formula & space group & system & method & computed E$_g$ (direct) [eV] & measured \\
\hline
Cu$_4$LiCl$_5$ & I$\bar{4}$ & - & HSE06 & 2.96 & - \\
Be$_2$CaN$_2$ & I4/mcm & - & HSE06 & 3.79 & - \\
CuLaPbS$_3$ & Pnma & - & HSE06 & 2.30 & - \\
KY₂MnO₅ & Immm, no. 71 & - & r2SCAN+U & 1.07 & - \\
CsCuCl2 & R-3m & no spin & r2SCAN+rVV10 & 3.56 & - \\
AuKH$_2$ & P4/mmm & - & HSE06 & 2.95 & - \\
PtS & P42/mmc & - & r2SCAN & 0.79 & band gap = 0.64 eV (thermal gap) \\
Ca$_2$O$_2$Cl$_2$ & C2/m & - & HSE06 & 5.16 & - \\